Computed values

| Crystal | System | Functional | Remark | Result |
|---|---|---|---|---|
| Ni substituting for Ru at the Σ3 (111)[1-10] symmetric tilt grain boundary in CsCl-type RuAl | 1.62 solute atoms per nm² | r2SCAN + Landauer transport | this method missed its lab check on pure metals' clean boundaries; the solute hardly binds there; the solute's site lies off the boundary plane; may not be converged | increase in resistance-area product over the clean boundary -0.18 fΩ m²; RA 1.33 fΩ m²; 1 − T̄ (T̄ = mean electron transmission probability) 64.8 %; G/A (Landauer) 0.4883 ×10¹⁵ S/m² |
| amorphous Al₂O₃ with 7.2 OH groups/nm² | surface Al atom (bonded to 6 O; 2.0 Å below the adsorbate-free surface's top heavy atom) beside reacted HCl (split into Cl (on Al) and H (on O)), surface coverage 0.90 nm⁻² | r2SCAN ΔSCF on r2SCAN+rVV10 geometries | its lab check passed, but had no case like this; one small patch, and a learned potential made the glass; the surface is metastable, as it has a lower form; its calibration, in a metal, may not carry over; other products may be lower | Al 2p3/2 core-level binding energy (CLBE, from the surface's pre-adsorption vacuum level, aligned to one measured peak) 80.02 eV |
| gas-phase reaction Ta((CH3)3CN)(N(CH3)2)3 → Ta((CH3)3CN)(CH3NCH2)(N(CH3)2) + HN(CH3)2 | - | transition-state theory on ωB97M(2)//PBE0-D3(BJ) with Lindemann falloff | the same calculation in ωB97M-V missed its lab check on main-group rates; the saddle lies below the separated products | log10 of an upper bound on the rate constant in s⁻¹ at 300 °C, in 100 Pa of N₂ -4.8 |
| monoclinic HfO₂ | Tiᵢ center, charge +3, spin 1/2, about C1 symmetry, nucleus: O with 1 Ti at 1.97 Å and 3 Hf at 2.14 to 2.23 Å, 1.97 Å from the atom with the most spin | DD-PBE0 on HSE06 geometries | - | isotropic hyperfine parameter a for ¹⁷O 2.05 MHz; anisotropic part b of the ¹⁷O hyperfine interaction (A∥ = a_iso + 2b) -4.07 MHz; ¹⁷O C_Q -1.33 MHz; net unpaired spin inside the atomic Voronoi polyhedron 0.025 electrons |
| gas-phase dissociation AlMe(nPr)⁺ → Al(nPr) + CH3⁺ | - | ωB97M-V//ωB97X-D3(BJ) | not checked against measurements | dissociation energy at 0 K 5.83 eV |
| hydrogen-terminated Si(110) surface | reaction Si2H6(g) + H* → Si2H5* + H2(g) (exchange with a surface group; the molecule's Si atom gives one of its own H atoms to the leaving group, and takes the surface's) at a surface Si atom, periodic surface cell, 1.25 nm² | transition-state theory on HSE06-D3(BJ)//r2SCAN+rVV10 | not checked against measurements | log10 of the number of barrier crossings per second per free site from the gas at 1 Torr, 400 °C -9.7; log10 of the number of barrier crossings per second per free site from the gas at 1 Torr, 600 °C -6.5; log10 of the number of barrier crossings per second per free site from the gas at 1 Torr, 800 °C -4.4; log10 of the number of barrier crossings per second per free site from the gas at 1 Torr, 1000 °C -3.0; log₁₀ of the first-order rate constant for reaction from the adsorbed state, in s⁻¹, at 400 °C -2.2; log₁₀ of the first-order rate constant for reaction from the adsorbed state, in s⁻¹, at 600 °C 1.4 |
| neon–gold neutral-atom pair in isolation | lowest electronic state obtained, classical binary collision, repulsive part of the potential only, neon on gold at rest, incident energy in the lab frame | scalar-relativistic r2SCAN | not checked against measurements | elastic stopping cross section at 110 eV 65.8 eV Å²; elastic stopping cross section at 331 eV 120 eV Å²; elastic stopping cross section at 1102 eV 206 eV Å²; elastic stopping cross section at 3307 eV 306 eV Å² |
| wz-ZnO with V_O at the 180° DW on (213̄0) | IDB* model, kink interval 2½ cells, step mechanism: kink motion, charge: 0, wall area per defect: 89 Å² | PBEsol on r2SCAN+rVV10 geometries | not checked against measurements | defect-to-DW binding energy (positive means attraction) 0.102 eV; unsigned energy difference of the defect between the two domains 0.000 eV |
| Rh(C2H5) adsorbed on Al/Rh-terminated RhAl(110) | - | rev-vdW-DF2 | - | shortest interfacial Rh–Al bond, adsorbate Rh to surface Al 2.36 angstrom; nearest-neighbour distance from adsorbate Rh to surface Rh 2.62 angstrom; largest Rh-C bond length inside the adsorbate 2.36 angstrom; largest C-H bond length inside the adsorbate 1.18 angstrom; C–C bond distance in the adsorbate 1.50 angstrom; intra-adsorbate Rh–H bond length 1.90 angstrom |
| amorphous GaZnO_x (Ga/Zn = 1/2) | O atom (neighbours Ga at 1.85 Å (which has 4 O), Zn at 1.98 Å (4 O), Zn at 2.00 Å (4 O), Zn at 2.31 Å (4 O); 3.37 Å from the defect) at an O vacancy holding one H (charge +1; as H on metal; the missing O was bonded to 2 Ga and 1 Zn; nearest metals Ga at 1.8 Å, Zn at 1.9 Å, Zn at 2.5 Å, Ga at 3.2 Å and Zn at 3.6 Å) | r2SCAN ΔSCF | not checked against measurements; a learned potential made the glass; includes a lasting rearrangement of the glass; without the cell's charged background, about 0.2 eV higher per unit of positive charge | ΔE_B(O 1s) with respect to the pristine-film O average 0.52 eV |
| sodium–scandium neutral-atom pair in isolation | lowest state found, E_int/V_nn, with V_nn the nuclear repulsion energy | scalar-relativistic r2SCAN | not checked against measurements | Coulomb screening factor for atoms 0.4 Å apart 0.127; Coulomb screening factor for atoms 0.45 Å apart 0.103; Coulomb screening factor for atoms 0.5 Å apart 0.0837; Coulomb screening factor for atoms 0.6 Å apart 0.0565; Coulomb screening factor for atoms 0.7 Å apart 0.0402; Coulomb screening factor for atoms 0.8 Å apart 0.0301 |
| alpha-As₂Se₃ | Si_Se center, occupying the 4e lattice site, which has 2 arsenic nearest neighbours at 2.43 Å on average, with atoms exchanged with the pure elemental phases | rev-vdW-DF2 with HSE06 band edges | not checked against measurements | energy of defect formation with the Fermi level at the gap centre 1.76 eV; equilibrium charge state for a mid-gap Fermi level 0.00 e |
| amorphous InZnO_x (In/Zn = 1/3) | Zn atom (bonded to 5 O; 3.46 Å from the defect) at interstitial H (charge -1; as H on metal; nearest metals Zn at 1.7 Å, Zn at 1.8 Å, Zn at 2.5 Å, Zn at 2.6 Å and Zn at 3.0 Å) | LAK on r2SCAN geometries | such values missed their lab check; a learned potential made the glass; usually not the lowest form at this charge; includes a lasting rearrangement of the glass | nuclear quadrupole coupling constant C_Q of ⁶⁷Zn 29.4 MHz |
| GeCl₄ on unpassivated TiN(100) | not dissociated, surface concentration 0.86E14 cm-2 | r2SCAN+rVV10 | partly dissociated, with a bond stretched by over 18% | deformation energy of the surface 0.74 eV; adsorbate deformation energy 5.25 eV; interaction energy (E_int) of the distorted fragments, adsorbate and surface -10.44 eV; E_c^nl contribution to E_ads -0.60 eV; ΔZPVE upon adsorption -0.01 eV; highest harmonic vibrational frequency of the adsorbate 315 cm⁻¹ |
| bare Cu(111) | full inhibitor layer of butanoic acid (bound by nPrCOOH → C4H7O2* + ½ H2), 1.48 nm² cell, 6.1 molecules per nm² | r2SCAN+rVV10 | - | E_vac − E_F 3.56 eV |
| one V atom on a free-standing trigonal-prismatic (1H) MoS₂ monolayer missing two adjacent S atoms from its upper face | landing site when arriving from above | r2SCAN+rVV10 | - | net atomic charge of V from Bader analysis 0.93 e; Hirshfeld-partitioned spin magnetization on V 1.56 μB; total magnetic moment 1 μB; closest V–Mo distance 2.49 angstrom; closest V–S distance 2.60 angstrom |